First-principles data

1. SrCoSbO5 in C2/c: r2SCAN+U Néel temperature 46 K, T_MFA 67 K, Θ_CW -76 K, bandwidth of the spin-wave dispersion 9.2 meV, maximum magnon velocity 6.3 km/s, slowest magnon speed 2.3 km/s
2. Sr5Ti4MoO15 in Cmmm: r2SCAN+U mean Bader charge on strontium atoms 1.63 e, mean Bader charge on titanium atoms 2.37 e, mean Bader charge on molybdenum atoms 2.35 e, mean Bader charge on oxygen atoms -1.33 e
3. Y12Co6Cu in Im-3: DFT (r2SCAN) principal EFG component V_zz at the Y site -4.75 ×10²¹ V/m², Y quadrupolar asymmetry parameter η_Q 0.18, principal EFG component V_zz at the Co site 5.30 ×10²¹ V/m², Co quadrupolar asymmetry parameter η_Q 0.78, magnitude of C_Q(Co) 53.8 MHz, frequency of the uppermost Co NQR line 10.8 MHz
4. ScAuZn11 in C2/m: DFT (r2SCAN) D(E_F) 0.26 per eV per atom